{"compound": "Ti-Mo compound Ti4Mo3", "space_group": "No. 8", "system": "biaxially strained by +1% in the (010) plane", "method": "EAM (force field)", "ΔE vs. the undeformed cell [meV/atom]": 2.124, "average in-plane normal stress (+ tensile, − compressive) [GPa]": 2.017}